First-principles data

AgCrS2 (space group R-3m) / r2SCAN / avg. spin mag. moment per Cr (own + induced): 3 μB
RuPtAl2 (space group Fm-3m) / r2SCAN / free-carrier plasma frequency: 4.49 eV / root-mean-square Fermi velocity: 6.45 ×10⁵ m/s / bulk resistivity × electron mean free path: 20.0 ×10⁻¹⁶ Ω m²
Cu3AgIn (space group C2/m) / r2SCAN / average volume per atom: 14.8 Å3/atom
La2PtAs (space group Cmcm) / r²SCAN+rVV10 / average volume per atom: 27.2 Å3/atom